DFT results

## Ga₅C₃N (space group P6₃mc), at the lattice parameters of Al₅C₃N
GW (G0W0 from HSE06) results
calculated minimum direct band gap: 1.899 eV

## LaBi4AgS8 (space group R3m)
LC-ωPBE results
calculated minimum direct band gap: 6.348 eV

## Ga4SnAs2Se (space group I-42m)
mBJ results
calculated minimum direct band gap: 0.964 eV

## AgNO₃ (space group R3c)
RS-DDH results
calculated minimum direct band gap: 3.755 eV

## Cd₃ZnS₂Te₂ (space group Pmm2)
HSE06 results
calculated minimum direct band gap: 1.436 eV

## BiGaSe3 (space group R3m)
rVV10 results
remark: doubtful: the gap is so narrow that the bands may be crossed or inverted
calculated minimum direct band gap: 0.628 eV

## magnesium cadmium zinc selenide MgCdZn₄Se₆ (space group Pmm2)
HSE06 results
calculated minimum direct band gap: 2.290 eV

## half-Heusler HfPdSn, P = 1 GPa
r²SCANh results
calculated minimum direct band gap: 2.004 eV

## half-Heusler NbRhSn, [111] axis strained uniaxially by +1.5%
evGW0@r²SCAN results
calculated minimum direct band gap: 1.516 eV

## MgCdZnO3 (space group P-3m1), -3% uniaxial strain along [0001], other dimensions held
r²SCAN+D4 results
calculated minimum direct band gap: 1.930 eV

## Pb3Cd2S2Se3 (space group R3m)
LC-ωPBE results
calculated minimum direct band gap: 5.084 eV

## magnesium carbide Mg₂C (space group Fm-3m), +2.25% (110) biaxial strain
LDA results
calculated minimum direct band gap: 1.459 eV